Simulation summary

Within PBE, F₃H₅Mg₂Zn₂ in Cm (remark: doubtful: the cell and its end members may not have kept one structure) is found to have an energy of mixing from MgZnF4 and MgZnH4 in the P-421m structure of -2.732 meV/atom.
Within HSE06@PBE, a sheet of 3R-WS2 in R3m (2 layers) (remark: doubtful) is found to have an electron affinity of 3.50 eV.
Within LDA, Ba₂HfO₉SrTi₂ in Cmmm (remark: doubtful: it includes the strain energy of another functional's geometry) is found to have an energy of formation of -3.54 eV per atom.
Within PBE, Se_As (site 2 of 4) in As₄Ge₂Sr₃ in P2₁/c (1 out of 16) is found to have a calculated widest gap near the Fermi level of 0.606 eV and a calculated gap between filled and empty levels of 0.000 eV.
The (100) surface of AlB₂N₃ in I4̄m2 (film 8.1 angstroms in thickness) was studied in PW91 (remark: doubtful: it includes the strain energy of another functional's geometry), where its surface energy equals 1.96 J/m².
CGe₃SiSn₃ in P3m1 was studied in PBEsol, where its volume equals 23.5 Å³ per atom.
An isolated sheet of InTe in P6₃/mmc (1 ML) was studied in LDA, where its energy of formation equals -0.23 eV per atom.
The (11-20) surface of Si2CGe in R3m (7.1 Å film) was studied in PBE+D3, where its density of states within about 0.2 eV of the Fermi level equals 0.191 states/eV per atom.
I₆MnTi in R3 was studied in LDA (remark: doubtful: the gap is so narrow that the bands may be inverted), where its hole mass (harmonic mean over directions) equals 0.998 m_e.
In_Mn in Cu3Au-type MnPt₃ (1 out of 8) was studied in SevenNet-0 (machine-learned potential), where its substitution energy equals -0.06 eV.
The (0001) surface of Fe₆Ge₄Li in R3̄m (film 12.8 angstroms in thickness) was studied in PBEsol (remark: doubtful), where its net moment equals 0.96 μB per atom.
Within PBE, V_O⁰ (next to 4 Mg) in CdMg₂O₅Zn₂ in Cm (30-atom simulation cell) is found to have a calculated gap between filled and empty levels of 0.000 eV.